Calculated properties

HISS gives the (100) surface of YZnNiGe2 (I-4m2) (4.0 Å film) (remark: doubtful) a DOS within ~0.2 eV of E<sub>F</sub> of 0.169 states/eV per atom.